compound & symmetry & system & method & remark & result \\
\hline
La6Ru6ZnCd2 & Immm & - & PET-OMat-S (machine-learned potential) & - & formation energy from the elements -0.19 eV per atom \\
chalcostibite CuSbS2 & Pnma & titanium substitutional on copper (Ti_Cu), 25% Ti & PBEsol+DMFT & - & highest long-lived on-site d-electron moment in the paramagnetic (PM) phase 0.323 Bohr magnetons; highest instantaneous on-site magnetic moment of the d electrons 1.564 Bohr magnetons \\
LiRuO3 & Pnma & - & MACE-MPA-0 (machine-learned potential) & - & bulk modulus K 133 GPa \\
ZnHgCdTe3 & P3m1 & - & hybrid DFT (HSE06) & - & unit-cell parameter a 4.543 Å; lattice constant c 22.28 Å \\
GaSc2YN & P4/mmm & neutral oxygen interstitial defect (O_i), 30-atom cell, from the pure elements & SevenNet-0 (machine-learned potential) & - & E_f -4.71 eV \\
Sn3Si2GeN8 & Cm & - & DFT (r2SCAN) & - & volume per atom 11.0 Å3/atom \\
AuNi2Se3 & P-3m1 & indium substitutional on gold (In_Au), 1 in 6 & MACE-MPA-0 (machine-learned potential) & - & ΔE_sub -0.96 eV \\
Zn4Ni4AuPd7 & Amm2 & middle pair & DFT (PBEsol) & doubtful: the cells may differ in a second way, such as a distortion that only some of them made, so their differences needn't come from the stated change & energy of the pair relative to the two isolated defects 0.005 eV \\
InNiO3 & Pnma & - & hybrid DFT (HSE06) & - & D(E) averaged from about 0.4 eV below to about 0.4 eV above EF 0.096 states/eV per atom; spin polarization near the Fermi level 100 %; maximum local spin moment 1.163 Bohr magnetons \\
SnZnP2 & Fdd2 & - & DFT (PBEsol) & - & electron effective mass 0.07 m_e \\
Ni5Mn2Cr & I4/mmm & - & DFT (LDA) & doubtful & D(E) averaged from about 0.4 eV below to about 0.4 eV above EF 1.130 states/eV per atom; spin polarization near the Fermi level 10.82 %; maximum local spin moment 2.567 Bohr magnetons \\
Au2Zn2In & I4/mmm & Pb substituting for In, 1 in 5 & DFT (r2SCAN) & - & ΔE_sub 0.02 eV \\
Ir6NiGa5 & Immm & - & PBEsol+DMFT & - & highest long-lived on-site d-electron moment in the paramagnetic (PM) phase 0.455 Bohr magnetons; highest instantaneous on-site magnetic moment of the d electrons 1.033 Bohr magnetons; ratio of the quasiparticle effective mass to the band mass 1.598 \\
MgCaP (100) & I4/mmm & 10.2 Å film & DFT (PBEsol) & - & work function 3.45 eV \\
PtCo5Fe6 & P-3m1 & nickel substitutional on iron (Ni_Fe) (next to 8 Co and 6 Fe), 1 in 18 & DFT (PBEsol) & - & D(E) averaged from about 0.4 eV below to about 0.4 eV above EF 0.904 states/eV per atom; spin polarization near the Fermi level -64.29 %; net magnetic moment of the simulation cell (spin only) 75.47 Bohr magnetons; maximum local spin moment 2.806 Bohr magnetons \\
MoW2S4Te2 & Cm & 2D sheet, 2 layers & rev-vdW-DF2 & doubtful & IP 3.99 eV \\
ZrScPSe & R3m & neutral vacancy on the selenium sublattice (V_Se), 52-atom cell, from the pure elements & PET-OMat-S (machine-learned potential) & - & E_f 3.71 eV \\
ordered Hf0.5Ti0.5Si2 & Pmma & neutral antisite silicon on the titanium sublattice (Si_Ti), 48-atom cell & DFT (r2SCAN) & - & D(E) averaged from about 0.4 eV below to about 0.4 eV above EF 0.247 states/eV per atom \\
AlFeLa2O6 (100) & I4/m & 10.8 Å film & hybrid DFT (HSE06) & not the ground state & net magnetic moment μ 0.50 μB per atom \\
TiMoS2Se2 & P3m1 & Cl substituting for S (next to 3 Ti), 1 in 8 & MGGAC & - & D(E) averaged from about 0.4 eV below to about 0.4 eV above EF 0.318 states/eV per atom \\
IrCo3Te8 & C2/m & - & DFT (PBEsol) & - & theoretical energy band gap 0.00 eV \\
Pb6STe5 & P-3m1 & copper substitutional on lead (Cu_Pb) (site 2 of 3), 1 in 24 & AM05 & doubtful: it includes the strain energy of another functional's geometry & ΔE_sub 1.95 eV \\
ordered Ba0.75Sr0.25O & Amm2 & - & MACE-MPA-0 (machine-learned potential) & - & volume per atom 27.3 Å3/atom \\
RaAs2O6 & P-31m & - & DFT (PBEsol) & - & hole effective mass (harmonic mean over directions) 2.135 m_e; arithmetic mean of the Voigt and Reuss shear moduli 53.99 GPa; Hill-averaged Young's modulus 139.5 GPa; elastic modulus C11 237.8 GPa; elastic modulus C12 90.83 GPa \\